Calculated properties

Calculations on S substituting for Al at the Σ5 (310)[001] symmetric tilt grain boundary in CsCl-type RuAl (one solute atom per 0.84 nm²) with DFT-PBEsol (remark: not checked against measurements) yield a solute binding energy at the most stable site relative to a substitutional site in bulk RuAl, negative if bound of -0.83 eV.